Calculated properties

1. cubic WBiBaNaO6 in F-43m, cubic: PBEsol density 7.153 g/cm³, mean distance to the nearest neighbour 2.174 Å, lattice constant a 8.447 Å, mean distance from the Bi site to its 6 nearest neighbours 2.302 Å
2. tetragonal In6TiZrSc4 in I4/mmm, tetragonal: r²SCAN density 6.431 g/cm³, mean distance to the nearest neighbour 3.111 Å, lattice constant a 4.442 Å, lattice constant c 26.38 Å, mean distance from the Zr site to its 12 nearest neighbours 3.108 Å
3. triclinic InHgCuTe2S in P1, triclinic: r²SCAN density 6.424 g/cm³, mean distance to the nearest neighbour 2.480 Å, lattice constant a 7.493 Å, lattice constant b 7.505 Å, lattice constant c 7.514 Å, mean distance from Te to its 4 nearest neighbours 2.733 Å
4. tetragonal TaMoN in P4/nmm, tetragonal: r²SCAN density 12.72 g/cm³, mean distance to the nearest neighbour 2.164 Å, lattice constant a 3.064 Å, lattice constant c 8.089 Å, mean distance from the Mo site to its 5 nearest neighbours 2.201 Å; vs expt.: a = 3.081, c = 7.8 Å (Z phase, filled θ-CuTi type)
5. Sr4NBiO in I4mm: r²SCAN density 5.141 g/cm³, mean distance to the nearest neighbour 2.550 Å, lattice constant a 4.808 Å, lattice constant c 16.47 Å, mean distance from the N site to its 13 nearest neighbours 3.347 Å
6. Rb3Na3As2 in R-3m: HSE06 density 2.612 g/cm³, mean distance to the nearest neighbour 3.138 Å, lattice constant a 6.496 Å, lattice constant c 24.80 Å, mean distance from Rb to its 13 nearest neighbours 4.064 Å
7. triclinic Zn3Pb3Te4Se2 in P1, triclinic: rVV10 density 6.100 g/cm³, mean distance to the nearest neighbour 2.702 Å, lattice constant a 7.450 Å, lattice constant b 7.453 Å, lattice constant c 8.748 Å, mean distance from Se to its 3 nearest neighbours 2.642 Å
8. orthorhombic AuAg2 in Immm, orthorhombic: r²SCAN density 13.17 g/cm³, mean distance to the nearest neighbour 2.898 Å, lattice constant a 2.898 Å, lattice constant b 4.130 Å, lattice constant c 8.695 Å, mean distance from the Ag site to its 12 nearest neighbours 2.905 Å
9. orthorhombic MoWV2Si4 in Pmm2, orthorhombic: PBEsol density 7.468 g/cm³, mean distance to the nearest neighbour 2.517 Å, lattice constant a 2.992 Å, lattice constant b 7.537 Å, lattice constant c 4.870 Å, mean distance from the W site to its 12 nearest neighbours 2.718 Å
10. ZnAlBTe4 in I-4: r²SCAN density 5.126 g/cm³, mean distance to the nearest neighbour 2.395 Å, lattice constant a 6.045 Å, lattice constant c 10.88 Å, mean distance from the Te site to its first shell of neighbours 2.296 Å
11. monoclinic AuRb3KICl2 in Pm, monoclinic: r²SCAN density 3.607 g/cm³, mean distance to the nearest neighbour 3.323 Å, lattice constant a 8.328 Å, lattice constant b 4.790 Å, lattice constant c 8.449 Å, β of the conventional cell 109.5 °
12. LiHfRhSn in F-43m: r²SCAN density 10.31 g/cm³, mean distance to the nearest neighbour 2.771 Å, lattice constant a 6.400 Å, mean distance from the Sn site to its 8 nearest neighbours 2.771 Å
13. cubic SnV6Ge in Pm-3, cubic: r²SCAN density 7.287 g/cm³, mean distance to the nearest neighbour 2.404 Å, lattice constant a 4.838 Å, mean distance from Sn to its 12 nearest neighbours 2.731 Å, mean distance from Ge to its 12 nearest neighbours 2.679 Å
14. orthorhombic Al7Ir in Cmmm, orthorhombic: r²SCAN density 5.285 g/cm³, mean distance to the nearest neighbour 2.741 Å, lattice constant a 5.488 Å, lattice constant b 7.827 Å, lattice constant c 5.575 Å, mean distance from the Ir site to its 12 nearest neighbours 2.758 Å
15. orthorhombic Mg3Te2Se in Immm, orthorhombic: r²SCAN density 4.622 g/cm³, mean distance to the nearest neighbour 2.836 Å, lattice constant a 4.089 Å, lattice constant b 5.804 Å, lattice constant c 12.33 Å, mean distance from the Te site to its 6 nearest neighbours 2.948 Å
16. tetragonal Cd2SnSiBi4 in I-4, tetragonal: r²SCAN density 6.980 g/cm³, mean distance to the nearest neighbour 2.780 Å, lattice constant a 6.665 Å, lattice constant c 12.93 Å, mean distance from the Bi site to its 4 nearest neighbours 2.861 Å
17. tetragonal PtMoNb2 in P4/mmm, tetragonal: r²SCAN density 11.85 g/cm³, mean distance to the nearest neighbour 2.775 Å, lattice constant a 3.275 Å, lattice constant c 6.232 Å, mean distance from the Pt site to its 14 nearest neighbours 2.995 Å
18. triclinic Cd2Mg2Se2TeS in P1, triclinic: r²SCAN density 4.358 g/cm³, mean distance to the nearest neighbour 2.562 Å, lattice constant a 6.087 Å, lattice constant b 6.090 Å, lattice constant c 7.431 Å, mean distance from Te to its 4 nearest neighbours 2.778 Å
19. Ba3SrCa4Sn4 in Pm: HSE06 density 4.176 g/cm³, mean distance to the nearest neighbour 3.359 Å, lattice constant a 8.789 Å, lattice constant b 5.280 Å, lattice constant c 9.725 Å, β of the conventional cell 90.22 °
20. cubic Fe3S4 in Fd-3m, cubic: PBEsol (remark: doubtful) density 4.973 g/cm³, mean distance to the nearest neighbour 2.133 Å, lattice constant a 9.245 Å, mean distance from the S site to its 4 nearest neighbours 2.220 Å; vs expt.: Fe3S4 (greigite, Fd-3m): density = 4.079 g/cm³ (X-ray)
21. orthorhombic Cu8VNb in Cmmm, orthorhombic: r²SCAN density 8.812 g/cm³, mean distance to the nearest neighbour 2.531 Å, lattice constant a 3.625 Å, lattice constant b 18.76 Å, lattice constant c 3.614 Å, mean distance from the Cu site to its 12 nearest neighbours 2.572 Å
22. cubic InNi4Lu in F-43m, cubic: r²SCAN density 10.51 g/cm³, mean distance to the nearest neighbour 2.577 Å, lattice constant a 6.921 Å, mean distance from the Ni site to its 6 nearest neighbours 2.447 Å; vs expt.: a = 6.997 Å (MgCu4Sn type)
23. Sc2RhPd in Fm-3m: r²SCAN density 7.224 g/cm³, mean distance to the nearest neighbour 2.816 Å, lattice constant a 6.504 Å, mean distance from the Rh site to its 8 nearest neighbours 2.816 Å
24. Hf2ZrGa3Al6 in Fmmm: r²SCAN density 6.609 g/cm³, mean distance to the nearest neighbour 2.749 Å, lattice constant a 5.504 Å, lattice constant b 9.051 Å, lattice constant c 16.53 Å, mean distance from Hf to its 12 nearest neighbours 2.906 Å